{"formula": "an isolated pair of neutral Ne and W atoms", "case": "lowest electronic state found", "xc": "scalar-relativistic r2SCAN", "energy of the next electron configuration found above the lowest at 0.3 Å separation [eV]": 0.24, "energy of the next electron configuration found above the lowest at 0.35 Å separation [eV]": 0.34, "energy of the next electron configuration found above the lowest at 0.4 Å separation [eV]": 0.36, "energy of the next electron configuration found above the lowest at 0.45 Å separation [eV]": 0.45, "energy of the next electron configuration found above the lowest at 0.5 Å separation [eV]": 0.66, "energy of the next electron configuration found above the lowest at 0.6 Å separation [eV]": 0.68}
{"formula": "B–O bond cleavage in B(OH)2-OSi(OH)3 (a borosilicate glass cluster model) by HF2⁻ in aqueous solution", "case": "3 extra explicit H2O, [etchant] = 1 M, associative pathway", "xc": "LC-ωPBE-D3(BJ)/SMD//B3LYP-D4", "remark": "this method missed its lab check", "reactant-complex free energy at 25 °C, referenced to the free reactants [kJ mol⁻¹]": 6.6, "ΔG at 25 °C from the separated reactants to the first transition state (B–F bond formation with hydrogen transfer) [kJ mol⁻¹]": 41.4, "ΔG(INT1, adduct) at 25 °C relative to separated reactants [kJ mol⁻¹]": 10.1, "TS2 free energy referenced to the free reactants (H-transfer step, T = 25 °C) [kJ mol⁻¹]": 18.1, "Gibbs energy ΔG of the 2nd intermediate (addition complex) relative to the infinitely separated reactants at 25 °C [kJ mol⁻¹]": 8.8, "G_rel of the 3rd TS (B–O bond scission with H transfer, T = 25 °C, zero at isolated reactants) [kJ mol⁻¹]": 42.3}
{"formula": "Si-N cleavage by F⁻(aq) + NH4⁺(aq) in SiF3-N(SiH3)2 (SiN cluster model)", "case": "3 more waters included explicitly, 1 mol dm⁻³ etchant with its components already associated, proceeds associatively", "xc": "ωB97M-V/C-PCM//B3LYP-D4", "remark": "this method missed its lab check", "ΔG(TS4) vs. separated reactants (2 H transfers, 25 °C) [kJ mol⁻¹]": -2.1, "Gibbs free energy of the fourth intermediate (adduct) relative to the separated reactants at 25 °C [kJ mol⁻¹]": -35.4, "Gibbs free energy at 25 °C of the fifth transition structure (breaking Si–N bond) referenced to the infinitely separated reactants [kJ mol⁻¹]": -28.2, "G(product complex) − G(separated reactants) at 25 °C [kJ mol⁻¹]": -51.1}
{"formula": "freestanding (001)-oriented Hf0.5Zr0.5O2 thin film 6 cation layers thick, cut from the ferroelectric orthorhombic Pca2_1 phase", "case": "polar axis c, Hf and Zr in alternate planes, at +3% biaxial strain, bare, faces named by its polarization as cut", "xc": "r2SCAN+rVV10", "remark": "not checked against measurements; the film left that phase as it relaxed, and what it became depends on the search", "interlayer spacing between cation layers 1 and 2 (numbered from the positively polarized surface) [Å]": 2.191, "interlayer spacing between cation layers 2 and 3 (numbered from the positively polarized surface) [Å]": 2.784, "interlayer spacing between cation layers 3 and 4 (numbered from the positively polarized surface) [Å]": 2.235, "interlayer spacing between cation layers 4 and 5 (numbered from the positively polarized surface) [Å]": 2.785, "interlayer spacing between cation layers 5 and 6 (numbered from the positively polarized surface) [Å]": 2.191}
{"formula": "gas-phase dissociative ionization e⁻ + SiI(OMe)2 → SiI(OMe)⁺ + OCH3 + 2 e⁻", "xc": "PBE0-D3(BJ)//ωB97X-D3(BJ)", "remark": "not checked against measurements", "thermodynamic energy threshold E_thr at 0 K [eV]": 11.45}
{"formula": "am-InGaZnO4", "case": "O atom (bonded to 2 In and 2 Zn; 3.25 Å from the defect) at interstitial H (charge -1; as H on metal; nearest metals Ga at 1.6 Å, Zn at 1.7 Å, In at 2.9 Å, Zn at 3.0 Å and Zn at 3.5 Å)", "xc": "HSE06 on r2SCAN geometries", "remark": "such values missed their lab check; a learned potential made the glass; usually not the lowest form at this charge; includes a lasting rearrangement of the glass; the sign means little, as η is near 1", "¹⁷O QCC (C_Q) [MHz]": 1.92}
{"formula": "neutral Si–N hydrolysis of Si(NHSiH3)2(NH2)-NHSiH3 (Si3N4 cluster model) in water", "case": "pure water, 3 explicit water molecules added, via the associative pathway", "xc": "ωB97M-V/C-PCM//B3LYP-D4", "remark": "this method missed its lab check", "reactant-complex free energy at 25 °C, referenced to the free reactants [kJ mol⁻¹]": 22.1, "Gibbs energy of activation Δ‡G for TS1 measured from the isolated reactants (formation of the Si-O bond, 25 °C) [kJ mol⁻¹]": 90.8, "ΔG(INT1, adduct) at 25 °C relative to separated reactants [kJ mol⁻¹]": 7.2, "free energy of the second transition state (2 hydrogen transfers) with respect to the isolated reactants at 25 °C [kJ mol⁻¹]": 63.9, "Gibbs energy ΔG of the 2nd intermediate (addition complex) relative to the infinitely separated reactants at 25 °C [kJ mol⁻¹]": 41.6, "G(product complex) − G(separated reactants) at 25 °C [kJ mol⁻¹]": -26.9}
{"formula": "the gas-phase dissociation GaMe3(SMe2)⁺ → GaMe2(SMe2)⁺ + CH3", "xc": "ωB97M-V//ωB97X-D3(BJ)", "remark": "not checked against measurements", "dissociation energy (T = 0 K) [eV]": 0.42}
{"formula": "diamond cubic silicon", "case": "Mn_i defect, charge +2, spin 5/2, about Td symmetry, nucleus: Si with 4 Si at 2.35 to 2.36 Å, 4.54 Å from the atom with the most spin, mean of 12 alike", "xc": "r2SCAN on HSE06 geometries", "spin density integrated over the atom's Voronoi cell [electrons]": 0.007}
{"formula": "wurtzite GaN alloyed with Er at 41.7% of the cation sites", "case": "unstressed, disorder represented by a single Ga28Er20N48 quasirandom cell", "xc": "r2SCAN+rVV10", "mass density ρ [g/cm^3]": 7.595, "effective polar-mode frequency perpendicular to the c-axis [cm^-1]": 477, "effective polar phonon frequency for E ∥ c [cm^-1]": 411}
{"formula": "isolated K atom on substrate-free 1T-PtSe2 single layer with a cross-layer Se vacancy pair on nearest-neighbour top and bottom sites", "case": "at the highest point of the minimum-energy path through the sheet", "xc": "r2SCAN+rVV10", "deformation energy of the sheet [eV]": 2.75}
{"formula": "a Ga vacancy with added 3 H near the interface of amorphous Al2O3 on amorphous InGaZnO4", "case": "0.4 Å into the amorphous InGaZnO4 from interface 1", "xc": "hybrid DFT (HSE06)", "remark": "one site in one model; shallow levels aren't counted; includes a wider rearrangement of the stack", "stable charge state q at E_F = E_V (amorphous InGaZnO4) [e]": 4, "defect charge state with the Fermi level at the conduction band edge of amorphous InGaZnO4 [e]": 0.00}
{"formula": "Si–O bond cleavage in Si(OH)2F-OSi(OH)3 (a cluster model of SiO2) by HF2⁻ in aqueous solution", "case": "3 extra explicit H2O, [etchant] = 1 M, associative pathway", "xc": "PBE0-D3(BJ)/SMD//B3LYP-D4", "remark": "this method missed its lab check; the change with temperature is unreliable", "per-bond log10 TST rate (rate in s⁻¹) for 1 M etchant at T = 80 °C": 5.6}
{"formula": "Al2Lu", "sg": "Fd-3m", "case": "Lu vacancy", "xc": "LAK + defect scattering theory", "remark": "not checked against measurements", "residual resistivity per atomic percent in the dilute limit [μΩ cm per at.%]": 28.8}
{"formula": "Lu3TlC", "sg": "Pm-3m", "case": "relaxed using the r2SCAN functional", "xc": "LAK", "remark": "its Fermi surface is small, so slight doping could change this greatly", "resistivity–mean free path product, constant-λ approximation [×10⁻¹⁶ Ω m²]": 178}
{"formula": "a-Si3N4 surface bearing 4.3 NH2 groups and 4.3 NH groups per nm²", "case": "reaction N-H* + HfCp2Cl2 → N-Hf(C5H5)2Cl* + HCl (HfCp2Cl2 = dichlorobis(cyclopentadienyl)hafnium) at a full inhibitor layer of acetic acid (bound by AcOH + NH2* → C2H3O2* + NH3; 4.3 per nm²), cell footprint 1.16 nm²", "xc": "optB88-vdW//r2SCAN+rVV10", "remark": "not checked against measurements; a higher saddle may lie on the way; a spectator ligand has slipped on or left its metal; its edge-sharing tetrahedra may be unusually reactive; one patch of a glass that a learned potential made; the slab has a lower form", "ΔE‡ relative to the separated reactants [eV]": 2.56, "E_TS − E_IS, with the adsorbed state as initial state (IS) [eV]": 3.68, "shift of the transition-state energy by the inhibitor, inhibited less uninhibited surface, each at its best site [eV]": 2.69}
{"formula": "two-atom system of uncharged Li and Cs in free space", "case": "zero of energy at infinitely separated atoms, lowest electronic state obtained", "xc": "scalar-relativistic Hartree-Fock", "remark": "not checked against measurements", "pair potential V(r) at r = 2.4 Å [eV]": 1.518, "pair potential V(r) at r = 2.6 Å [eV]": 1.083, "pair potential V(r) at r = 2.8 Å [eV]": 0.731, "pair potential V(r) at r = 3 Å [eV]": 0.458}
{"formula": "(Ca, Zr)-codoped w-AlN with Ca on 25% and Zr on 25% of cation sites", "case": "unstressed, disorder represented by a single Al24Ca12Zr12N48 quasirandom cell", "xc": "r2SCAN+rVV10", "remark": "this method missed its lab check", "kt2 (electromechanical coupling) [%]": 29.0}
{"formula": "boron-doped tetragonal HfO2 (space group P42/nmc) with B on 12.5% of its cation sites and compensating vacancies on 3.12% of its O sites", "case": "unstressed, disorder represented by a single Hf28B4O62 quasirandom cell", "xc": "DFT (LDA)", "remark": "not checked against measurements; the tetragonal cell is distorted, and is tetragonal only on average", "short lattice constant of the pseudocubic cell [Å]": 4.901, "intermediate pseudocubic lattice constant [Å]": 4.944, "longest cell edge in the pseudocubic setting [Å]": 5.164}
{"formula": "the reaction Al(CH3)2BrCl* → Al(CH3)2Br* + Cl* on Al/Sc-terminated Al3Sc(111)", "xc": "optB88-vdW//rev-vdW-DF2", "remark": "this method puts whole depositions too far uphill", "energy of reaction with all species adsorbed separately [eV]": -0.27}
{"formula": "ZnO:Sb (P63mc, [Sb] = 1.2×10²¹ cm⁻³, 2.78% of Zn sites)", "case": "ordered doping, neutral 3m-symmetry centers, lattice parameters constrained to undoped r2SCAN values, excluding spin-orbit coupling", "xc": "HSE06 on r2SCAN geometries", "remark": "not checked against measurements; another form is close in energy, and other methods may prefer it", "impurity potential seen by electrons 1.05 eV from E_C at a crystal momentum transfer of 0.60 Å⁻¹ (rms matrix element × V_cell) [eV Å³]": 110}
{"formula": "hydroxylated monoclinic ZrO2(-111), with 4.5 bridging OH per nm²", "case": "reaction O-Hf(NEtMe)3* + H2O → O-Hf(NEtMe)2(OH)* + HNEtMe (co-reactant's ligand exchange; following O-H* + Hf(NEtMe)4 → O-Hf(NEtMe)3* + HNEtMe; the grafted Hf is bonded to two O of the surface), 1.33 nm² cell", "xc": "r2SCAN+rVV10", "remark": "not checked against measurements", "adsorption energy before reaction, E(adsorbed) − E(separated) [eV]": -1.30, "reaction energy with both reactants and products at infinite separation [eV]": -0.72, "energy of reaction from isolated reactants to isolated products, at the best site identified [eV]": -0.85, "energy of the adsorbed products relative to the separated reactants, before desorption [eV]": -0.86, "desorption energy E_des (gaseous product) [eV]": 0.14}
{"formula": "gaseous Y(OMe)3", "case": "name: trimethoxoyttrium", "xc": "ωB97M-V//ωB97X-D3(BJ)", "proportion of O 2p character in the vertically ionised molecular orbital [%]": 79, "proportion of H 1s character in the vertically ionised molecular orbital [%]": 14, "proportion of C 2p character in the vertically ionised molecular orbital [%]": 5, "hole-orbital RMS radius (vertical ionisation) [Å]": 2.7}
{"formula": "gaseous InCl3(OMe2)", "case": "name: trichloro(dimethyl ether)indium", "xc": "ωB97M-V without VV10//ωB97X-D3(BJ)", "remark": "not checked against measurements", "orientationally averaged static electronic polarizability [Å3]": 15.9}
{"formula": "a-In–Ga–Zn–O with cation ratio In:Ga:Zn = 2:1:1", "case": "O atom (bonded to 4 In; 2.95 Å from the defect) at interstitial H (charge +1; as a hydroxyl; nearest metals In at 2.7 Å, In at 2.7 Å, In at 2.8 Å, In at 3.2 Å and Ga at 3.4 Å)", "xc": "HSE06 on r2SCAN geometries", "remark": "such values missed their lab check; a learned potential made the glass", "¹⁷O QCC (C_Q) [MHz]": -1.78}
{"formula": "titanium trialuminide", "sg": "I4/mmm", "case": "Ni_Al defect, Al site (2b) in the TiAl3-type structure", "xc": "PBEsol + defect scattering theory", "remark": "not checked against measurements; it's magnetic in only some functionals", "Δρ_0,avg/c in the dilute limit [μΩ cm per at.%]": 24.8}
{"formula": "[B(C2H3O2)(OH)3]⁻ in aqueous solution", "case": "tetrahedral, singlet, ligand bound by 1 carboxyl O; ligand, in any protonation state: acetate", "xc": "B3LYP-D4/C-PCM with no outer waters", "highest normal-mode frequency (harmonic) [cm^-1]": 3834}
{"formula": "the reaction SiIOH* → SiOH* + I* on Si-terminated tetragonal WSi2(112)", "xc": "optB88-vdW//rev-vdW-DF2", "remark": "not checked against measurements", "energy of reaction with all species adsorbed separately [eV]": -0.11}
{"formula": "aqueous conversion of [Y(C5H7O2)(H2O)6]²⁺ (dodecahedral, singlet, ligand bound by 2 carbonyl O) to [Y(C5H7O2)(H2O)7]²⁺ (tricapped trigonal prismatic, singlet, ligand bound by 2 carbonyl O)", "case": "balanced by liquid water; ligand, in any protonation state: acetylacetonate", "xc": "ωB97M-V/SMD//B3LYP-D4 with no outer waters", "remark": "not checked against measurements", "standard Gibbs energy change (ΔG°, 25 °C) [kJ mol⁻¹]": 12.3}
{"formula": "V- and N-doped o-Hf0.5Zr0.5O2 (Pca2₁), V on 6.25% of cation sites and N on 3.12% of anion sites", "case": "mechanically free, single Hf15Zr15V2O62N2 SQS, monodomain, long axis as 1, polarization as 3, sign of P taken from the fluorite reference", "xc": "DFT (LDA)", "remark": "not checked against measurements; functionals disagree widely", "piezoelectric tensor component e33 [C/m2]": -3.21}
{"formula": "ruthenium aluminide", "sg": "Pm-3m", "case": "free-standing wire, 0.58 nm across and running along [100],, modeled as a periodic Al3Ru3 cell of 6 atoms", "xc": "DFT (r2SCAN)", "fractional coordination loss 1 − ⟨Z⟩/Z_bulk of the ideal cut (neighbors within 3.1 Å) [%]": 43, "fraction of atoms with CN < CN_bulk in the ideal bulk-truncated structure [%]": 100}
{"formula": "P21/c monoclinic phase of HfO2 with Nd dopants at 6.25% of cation sites and charge-neutralizing O vacancies at 1.56% of sites", "case": "unstressed, disorder represented by a single Hf30Nd2O63 quasirandom cell", "xc": "HSE06 on r2SCAN+rVV10 geometries", "remark": "not checked against measurements; 4f levels left out", "highest occupied energy level vs. that of the polar Pca2_1 polymorph, aligned on the anions [eV]": 0.00, "conduction band edge relative to that of the polar Pca21 phase, with levels aligned at the anions [eV]": 0.12}